Task: estimate the rVV10 result for monoclinic C6N6Te3 (#11) (on the lattice of C6N6Se3).
Answer: mean NN distance 1.442 Å and Te-site bond length averaged over the 2 nearest neighbours 2.113 Å

Task: estimate the r²SCAN result for NiTi (P-3) (+1.12% shear strain between [0001] and [1-100]).
Answer: mean NN distance 2.464 Å, shortest center-to-vertex distance in the Ti coordination polyhedron 2.387 Å and distance from Ti to its farthest first-shell neighbor 3.228 Å